DFT results

When a TiSi2 (010) (Cmcm)/tetragonal HfO2 (001) stack is calculated with r2SCAN+rVV10, the shortest nearest-neighbor distance across the interface is 1.96 angstrom and the interface dipole potential step ΔV is -0.18 eV. When the interface of Zn0.9375Cd0.0625O with Zn0.6875Mg0.3125O on a (0001) GaN substrate is calculated with HSE06 + SOC, the CBM of the second layer relative to the first layer is 0.591 eV, the theoretical energy gap of the first layer is 2.264 eV and the theoretical energy gap of the second layer is 3.141 eV. When an As (0001) contact to 1L-ZrS3 is calculated with r2SCAN+rVV10 with HSE06 band edges (remark: this method failed a lab check: a barrier's change between two contacts, against spectra), the n-SBH is 0.16 eV and the p-SBH is 1.864 eV. We ran r2SCAN+rVV10 with HSE06 band edges on Sb (0001)/PbWO4 (001) and found that its n-SBH is 1.28 eV.